[PBEsol+DMFT] Ti3Fe6InGa2 (Immm): largest lasting moment of a d shell in the paramagnet = 0.546 μB, largest instantaneous moment of a d shell = 1.794 μB, mass enhancement of the quasiparticles = 1.620
[PBEsol+DMFT] L12 Ni3Fe (Pm-3m), -3% uniaxial deformation along [110], cell otherwise fixed: largest lasting moment of a d shell in the paramagnet = 2.499 μB, largest instantaneous moment of a d shell = 2.727 μB
[PBEsol+DMFT] Zr2VSe3Te3 (P3m1): largest lasting moment of a d shell in the paramagnet = 1.415 μB, largest instantaneous moment of a d shell = 2.267 μB, mass enhancement of the quasiparticles = 2.284
[PBEsol+DMFT] SrNi2Sb2 (P-3m1): largest lasting moment of a d shell in the paramagnet = 0.060 μB, largest instantaneous moment of a d shell = 0.979 μB, mass enhancement of the quasiparticles = 1.254
[PBEsol+DMFT] NbSnSe2 (P-6m2): largest lasting moment of a d shell in the paramagnet = 0.073 μB, largest instantaneous moment of a d shell = 1.697 μB, mass enhancement of the quasiparticles = 1.066
[PBEsol+DMFT] ScTiP2 (R-3m): largest lasting moment of a d shell in the paramagnet = 0.172 μB, largest instantaneous moment of a d shell = 1.575 μB, mass enhancement of the quasiparticles = 1.149
[PBEsol+DMFT] PdF3 (R-3c): largest lasting moment of a d shell in the paramagnet = 0.580 μB, largest instantaneous moment of a d shell = 1.234 μB, mass enhancement of the quasiparticles = 2.275
[PBEsol+DMFT] K2BaMnBr6 (P-3m1): largest lasting moment of a d shell in the paramagnet = 4.874 μB, largest instantaneous moment of a d shell = 4.886 μB